Computed values

At the hybrid DFT (HSE06) level, O_i near the SiO₂/Si-strained Si₀.₇₅Ge₀.₂₅(110) interface (Si₀.₇₅Ge₀.₂₅ side of interface 1, 0.3 Å in, coordinated by 2 Si when charged 0 and by 2 Si when charged -2) (remark: one site in one model; one charge is only metastable; its rebonding leaves an atom further out short of a bond; this method missed its lab check) shows a trap energy ET − Ev in Si₀.₇₅Ge₀.₂₅ band-edge reference, vertical transition -1 → -2 of 1.15 eV, a relaxation energy after the vertical transition from charge -1 to -2 of 0.23 eV, a trap energy ET − Ev in Si₀.₇₅Ge₀.₂₅ band-edge reference, vertical transition -2 → -1 of 0.70 eV, a relaxation energy after the vertical transition from charge -2 to -1 of 0.22 eV and an offset ΔQ of the potential energy minima in the configuration coordinate diagram, -1/-2 of 1.4 amu^½ Å.